{"compound": "monoclinic hafnium(IV) oxide", "system": "As atom occupying an O lattice site, 4-coordinate O site, mean O–Hf bond length 2.20 Å, spin-only moments 1 μB (charge +4) and 0 μB (charge +3)", "method": "hybrid DFT (HSE06)", "remark": "it has rearranged away from the named sites; one charge is never the lowest (negative U); an unsure charge correction; such values missed their lab check", "relaxation energy (charge +4, from the geometry of charge +3) [eV]": 0.89, "Huang Rhys factor (charge +4, from the geometry of charge +3)": 24, "effective phonon energy (charge +4, along the +4/+3 configuration coordinate) [meV]": 29, "relaxation energy (charge +3, from the geometry of charge +4) [eV]": 0.93, "Huang Rhys factor (charge +3, from the geometry of charge +4)": 25, "effective phonon energy (charge +3, along the +4/+3 configuration coordinate) [meV]": 30}